Compound, Symmetry, System, Theory, Remark, Result
BaCaLaNbO6, Cm, -, HSE06, -, mixing enthalpy with respect to C2/m Ba₂LaNbO₆ and C2/m Ca₂LaNbO₆ 15.07 meV/atom
BeZn₃S₄, I4̄2m, -, GGA-PBEsol, -, average volume per atom 17.8 Å^3/atom
Zr4V2C3N3, P3m1, -, r²SCAN, doubtful, length of lattice vector a 3.218 Å; unit-cell edge length c 15.34 Å
Mn₂CoAl, F4̄3m, "Ga_{Mn} center (next to 4 Co and 4 Mn), sublattice concentration 1/16", r2SCAN+rVV10, -, substitution energy -0.36 eV
WPd₅Cu₄, P4/mmm, -, r²SCAN, -, length of lattice vector a 2.802 Å; unit-cell edge length c 17.32 Å; ρ 11.84 g/cm^3; mean NN distance 2.616 Å; minimum distance between any two atoms 2.585 Å
NbO₂ (niobium dioxide), P2₁/c, "(001)-oriented surface, 10.1 Å thick", vdW-DF-cx, -, ionization potential 4.68 eV
Rh₃Cu(100) surface, I4/mmm, 5.6 Å thick, optB88-vdW, -, WF 5.22 eV
Ti₂NbSn, Fm3̄m, "As_{Sn} center, sublattice concentration 1/8", r²SCAN, -, density of states within about 0.4 eV of the Fermi energy 0.688 states/eV per atom
C15 PuRh₂, -, "V_{Pu} (q = 0) center, 24-atom simulation cell, Pu-rich chemical potentials", PET-OMat-S (machine-learned potential), -, defect formation enthalpy ΔH_f 3.93 eV
YBiV₂O₈(100) surface, I4̄m2, 10.8 Å thick, GGA-PBEsol, -, CBM depth below vacuum 4.55 eV
Cd3ZnS3Se, Amm2, "Mn substituting for Zn, 1 in 4", r²SCAN, -, length of lattice vector a 4.113 Å; lattice parameter b 8.257 Å; unit-cell edge length c 11.68 Å; average bond length at the dopant site (4 nearest neighbors) 2.475 Å; ΔV/V (per-atom volumes) 0.654 %
Ga3S4, C2/m, -, rev-vdW-DF2, -, length of lattice vector a 6.221 Å; lattice parameter b 3.576 Å; unit-cell edge length c 11.96 Å; ρ 4.282 g/cm^3; mean NN distance 2.422 Å; average distance from Ga to its 3 nearest neighbors 2.407 Å